DFT results

CaLa₂Au₆ (No. 191) | PET-OMat-S (machine-learned potential) | formation energy from the elements -0.8 eV per atom